Simulation summary

Formula; Case; Method; Remark; Initial-state Ga 1s binding-energy shift (relative to its element's mean in the defect-free film) [eV]; Initial-state Ga 1s binding-energy shift (relative to the same atom without the defect) [eV]
amorphous Ga-Zn oxide (Ga:Zn = 5:1); "Ga atom (bonded to 5 O; to 6 O without the defect; 3.38 Å from the defect) at an O vacancy holding one H (charge +1; as H on metal; the missing O was bonded to 3 Ga; nearest metals Ga at 1.7 Å, Ga at 1.8 Å, Ga at 2.6 Å, Ga at 3.3 Å and Ga at 3.4 Å)"; r2SCAN; "not checked against measurements; a learned potential made the glass; includes a lasting rearrangement of the glass; without the cell's charged background, about 0.2 eV higher per unit of positive charge; with the core hole its sign may differ"; 0.11; 0.34
a-Ga2O3; "Ga atom (bonded to 5 O; 3.37 Å from the defect) at interstitial H (charge -1; as a hydroxyl; nearest metals Ga at 2.4 Å, Ga at 2.5 Å, Ga at 2.8 Å, Ga at 3.0 Å and Ga at 3.0 Å)"; r2SCAN; "not checked against measurements; a learned potential made the glass; metals trap two of the electrons; includes a lasting rearrangement of the glass; without the cell's charged background, about 0.2 eV higher per unit of positive charge; with the core hole its sign may differ"; 0.29; -0.07
non-crystalline Ga-Zn oxide of metal composition Ga:Zn = 1:2; "Ga atom (bonded to 4 O; 3.63 Å from the defect) at interstitial H (charge -1; as H on metal; nearest metals Zn at 1.6 Å, Zn at 1.7 Å, Zn at 2.9 Å, Zn at 3.1 Å and Ga at 3.2 Å)"; r2SCAN; "not checked against measurements; a learned potential made the glass; usually not the lowest form at this charge; without the cell's charged background, about 0.2 eV higher per unit of positive charge; with the core hole its sign may differ"; -0.41; -0.08
a-In–Ga–Zn–O with cation ratio In:Ga:Zn = 2:3:1; "Ga atom (bonded to 5 O; 3.85 Å from the defect) at an O vacancy holding one H (charge -1; as H on metal; the missing O was bonded to 1 In, 1 Ga and 1 Zn; nearest metals In at 1.8 Å, Zn at 2.1 Å, Ga at 2.3 Å, In at 3.2 Å and In at 3.3 Å)"; r2SCAN; "not checked against measurements; a learned potential made the glass; it may ionize in a larger cell; metals trap two of the electrons, and in HSE06 such forms are almost never as stable as charge +1; includes a lasting rearrangement of the glass; without the cell's charged background, about 0.2 eV higher per unit of positive charge; with the core hole its sign may differ"; -0.06; -0.08
non-crystalline In-Ga oxide of metal composition In:Ga = 1:1; "Ga atom (bonded to 4 O; 3.30 Å from the defect) at interstitial H (charge -1; as H on metal; nearest metals Ga at 1.5 Å, In at 2.3 Å, Ga at 3.2 Å, In at 3.3 Å and Ga at 3.3 Å)"; r2SCAN; "not checked against measurements; a learned potential made the glass; usually not the lowest form at this charge; without the cell's charged background, about 0.2 eV higher per unit of positive charge; with the core hole its sign may differ"; -0.09; 0.03
non-crystalline In-Ga oxide of metal composition In:Ga = 1:2; "Ga atom (bonded to 4 O; 3.59 Å from the defect) at an O vacancy (charge +2; the missing O was bonded to 1 In and 2 Ga; nearest metals In at 2.4 Å, Ga at 2.5 Å, Ga at 2.6 Å, Ga at 2.8 Å and Ga at 3.2 Å)"; r2SCAN; "not checked against measurements; a learned potential made the glass; includes a lasting rearrangement of the glass; without the cell's charged background, about 0.2 eV higher per unit of positive charge; with the core hole its sign may differ"; 0.23; 0.06
non-crystalline In-Ga oxide of metal composition In:Ga = 1:5; "Ga atom (bonded to 4 O; 3.73 Å from the defect) at interstitial H (charge +1; as a hydroxyl; nearest metals Ga at 2.4 Å, Ga at 2.5 Å, Ga at 2.7 Å, Ga at 2.7 Å and In at 3.5 Å)"; r2SCAN; "not checked against measurements; a learned potential made the glass; includes a lasting rearrangement of the glass; without the cell's charged background, about 0.2 eV higher per unit of positive charge; with the core hole its sign may differ"; 0.38; -0.10
non-crystalline In-Ga oxide of metal composition In:Ga = 2:1; "Ga atom (bonded to 4 O; 3.65 Å from the defect) at interstitial H (charge +1; as a hydroxyl; nearest metals In at 2.6 Å, Ga at 2.6 Å, In at 2.7 Å, In at 2.8 Å and In at 3.5 Å)"; r2SCAN; "not checked against measurements; a learned potential made the glass; without the cell's charged background, about 0.2 eV higher per unit of positive charge; with the core hole its sign may differ"; 0.03; 0.01
non-crystalline In-Ga oxide of metal composition In:Ga = 3:1; "Ga atom (bonded to 6 O; to 5 O without the defect; 3.95 Å from the defect) at an O vacancy with one H 3.6 Å away (charge -1; as H on metal; the missing O was bonded to 3 In and 1 Ga; the metals nearest to the vacant site are Ga at 1.3 Å, In at 1.7 Å, In at 2.6 Å, In at 2.6 Å and In at 3.7 Å)"; r2SCAN; "not checked against measurements; a learned potential made the glass; metals trap two of the electrons, and in HSE06 such forms are almost never as stable as charge +1; without the cell's charged background, about 0.2 eV higher per unit of positive charge; with the core hole its sign may differ"; -0.23; -0.11